Calculated properties

Compound; Symmetry; Case; Theory; Result
divanadium phosphide (V2P); Pnma; -; DFT (r2SCAN); phonon-limited resistivity at 300 K along the best direction in r2SCAN, with any correction for spin-orbit coupling 39.63 μΩ cm
CaZr3O; Cmcm; -; DFT (r2SCAN); phonon-limited resistivity at 300 K along the best direction in r2SCAN, with any correction for spin-orbit coupling 29.07 μΩ cm
MgAg6Cd; Pmm2; spin-orbit: if heavy; DFT (r2SCAN); "phonon-limited resistivity at 300 K along the best direction in r2SCAN, with any correction for spin-orbit coupling 3.02 μΩ cm; ratio of the highest to the lowest resistivity by direction in r2SCAN, with any correction for spin-orbit coupling 1.37; phonon-limited resistivity at 77 K by Ziman's formula in r2SCAN, with any correction for spin-orbit coupling 0.71 μΩ cm; rise of the phonon-limited resistivity with temperature at 300 K in r2SCAN, with any correction for spin-orbit coupling 0.348 % per K; Drude lifetime of the electrons at 300 K 21.0 fs; plasma energy in r2SCAN 8.06 eV"
Sr2Al7Ge; P4mm; -; DFT (r2SCAN); phonon-limited resistivity at 300 K along the best direction in r2SCAN, with any correction for spin-orbit coupling 19.12 μΩ cm
Sc10Al4O3; I4/mmm; -; DFT (r2SCAN); phonon-limited resistivity at 300 K along the best direction in r2SCAN, with any correction for spin-orbit coupling 62.06 μΩ cm
Sc2CuSe; Cmcm; -; DFT (r2SCAN); phonon-limited resistivity at 300 K along the best direction in r2SCAN, with any correction for spin-orbit coupling 28.31 μΩ cm
Zr3SiN; Cmcm; -; DFT (r2SCAN); phonon-limited resistivity at 300 K along the best direction in r2SCAN, with any correction for spin-orbit coupling 18.27 μΩ cm
Co3NiSi8; Pm-3m; -; DFT (r2SCAN); phonon-limited resistivity at 300 K along the best direction in r2SCAN, with any correction for spin-orbit coupling 8.55 μΩ cm
In4As3Se; I-42m; -; DFT (r2SCAN); phonon-limited resistivity at 300 K along the best direction in r2SCAN, with any correction for spin-orbit coupling 33.75 μΩ cm
PrRu2SiC; Cmcm; -; DFT (r2SCAN); phonon-limited resistivity at 300 K along the best direction in r2SCAN, with any correction for spin-orbit coupling 26.17 μΩ cm
MgSc2S3; I4/mmm; spin-orbit: if heavy; DFT (r2SCAN); "phonon-limited resistivity at 300 K along the best direction in r2SCAN, with any correction for spin-orbit coupling 28.93 μΩ cm; ratio of the highest to the lowest resistivity by direction in r2SCAN, with any correction for spin-orbit coupling 15.00; phonon-limited resistivity at 77 K by Ziman's formula in r2SCAN, with any correction for spin-orbit coupling 5.99 μΩ cm; rise of the phonon-limited resistivity with temperature at 300 K in r2SCAN, with any correction for spin-orbit coupling 0.368 % per K; Drude lifetime of the electrons at 300 K in r2SCAN, with any correction for spin-orbit coupling 6.6 fs; plasma energy in r2SCAN, with any correction for spin-orbit coupling 4.21 eV"
ordered Zr0.75Ti0.25N; R-3m; -; DFT (r2SCAN); phonon-limited resistivity at 300 K along the best direction in r2SCAN, with any correction for spin-orbit coupling 20.99 μΩ cm
Zr2CdN; P63/mmc; -; DFT (r2SCAN); phonon-limited resistivity at 300 K along the best direction in r2SCAN, with any correction for spin-orbit coupling 20.69 μΩ cm
YScS2; R-3m; -; DFT (r2SCAN); phonon-limited resistivity at 300 K along the best direction in r2SCAN, with any correction for spin-orbit coupling 29.42 μΩ cm
Zr3Zn3N; Fd-3m; -; DFT (r2SCAN); phonon-limited resistivity at 300 K along the best direction in r2SCAN, with any correction for spin-orbit coupling 127.89 μΩ cm
strontium digallide (SrGa2); P6/mmm; -; DFT (r2SCAN); phonon-limited resistivity at 300 K along the best direction in r2SCAN, with any correction for spin-orbit coupling 22.16 μΩ cm